Calculated properties

crystal  space group  functional  enthalpy of formation [eV atom⁻¹]
GaAlNP  P-6m2  DFT-PBE  0.06